Compound	Symmetry	Case	Theory	Remark	Mean electron mass [electron masses]
C3H6N8	P-1	+2% biaxial strain in the (001) plane, other dimensions held	r2SCAN+D4	doubtful	4.17
C4H6	C2/m	-1.5% biaxial strain in the (001) plane	rVV10	-	0.68
C10H8BrN3O2	P21/m	-1% biaxial strain in the (001) plane	rVV10	doubtful	7.21
CoTeCl	C2/m	-	HSE	doubtful	0.71